Benchmark for La3Rh4Ge4 (Immm)

Density
- calculated, r²SCAN: 8.24 g/cm³
- calculated, GGA-PBEsol: 8.47 g/cm³
- experiment: 8.32 g/cm³ (U3Ni4Si4 type)